DFT results

compound	symmetry	theory	remark	result
nickel palladium phosphide (Ni2PdP)	Cmcm, No. 63	r2SCAN	metallic, and in good metals electrons carry most of the heat	Pugh's ductility index (B/G) 2.99; compressional wave velocity 5.71 km s⁻¹; transverse acoustic velocity 2.74 km s⁻¹; average acoustic velocity 3.09 km s⁻¹; Debye temperature θ_D 403 K; lower limit of lattice thermal conductivity 1.2 W m-1 K-1
intermetallic LaAgGa	Imm2, No. 44	r2SCAN	-	real part of the dielectric function at 633 nm -2.8; imaginary permittivity ε″ at 633 nm 22
intermetallic HfCo2Ga5	I4/mmm, No. 139	r2SCAN	-	absorption cross section per unit volume of a small sphere in water from 400 to 700 nm 12 μm²/μm³; absorption cross section per unit volume of a small sphere in water from 700 to 1350 nm 4.9 μm²/μm³
ordered Mg0.2Cd0.8O	I4/mmm, No. 139	r2SCAN	-	electron density-of-states effective mass 0.19 m0; conduction band effective density of states N_c at 300 K 2.1e+18 cm⁻³; energy of the next conduction band above the lowest one 2.46 eV; m_h 1.3 m0; density of states effective mass of holes 9.5 m0; effective density of states in the valence band at 300 K 7.3e+20 cm⁻³
cesium plutonium zirconium telluride (Cs3Pu2ZrTe6)	C2/m, No. 12	HSE06	-	calculated electronic band gap 0.6 eV
Sc5Mg2Ni2Pd	P4/mbm	r2SCAN	-	unscreened plasma frequency 2.69 eV; v_F,rms 2.84 ×10⁵ m/s; ρ_0λ product 22.2 ×10⁻¹⁶ Ω m²; ω_p,min 2.12 eV; plasma frequency along the direction where it is highest 3.55 eV; resistivity–mean free path product along the best axis 15.8 ×10⁻¹⁶ Ω m²
scandium arsenide (Sc3As2)	Pnma, No. 62	r2SCAN	-	elastic stiffness constant C44 66.1 GPa; elastic stiffness constant C55 55.9 GPa; elastic stiffness constant C66 70.3 GPa
SrAl(PO4)2	P-3m1	HSE06	-	magnitude of the largest O magnetic moment within atomic spheres 0.18 μB